DFT results

crystal  space group  method  remark  heat of formation [eV per atom]
YSi2  Fm-3m, No. 225  DFT-LDA  doubtful: it includes the strain energy of another functional's geometry  0.2
In4Pb3O9  R32, No. 155  WC  doubtful: it includes the strain energy of another functional's geometry  -1.3